{"compound": "4H-carborundum", "system": "complex formed by a carbon interstitial and a substitutional phosphorus impurity at the silicon site, 4H polytype, charge +1, spin 1, on the hexagonal site of Si, about Cs symmetry, nucleus: C with 4 Si at 1.85 to 1.89 Å, 2.73 Å from the atom with the most spin, mean of 2 alike", "method": "HSE06", "principal ¹³C hyperfine value (smallest in size) [MHz]": 13.5, "principal ¹³C hyperfine value (middle in size) [MHz]": 13.6, "principal ¹³C hyperfine value (largest in size) [MHz]": 19.5, "core-polarization part of the isotropic ¹³C hyperfine coupling [MHz]": -1.46}